crystal & symmetry & method & median optical excitation energy [eV] \\
\hline
TiGeO₄ & C2/m & r²SCAN & 7.427 \\
Sr₂CoTaO₆ & Fm-3m & PBEsol & 5.498 \\